{"compound": "Be2Br3Cl", "space_group": "Cm", "method": "PBEsol+D3", "ΔE_mix vs. Ibam BeCl2 and Ibam BeBr2 [meV/atom]": 2.890}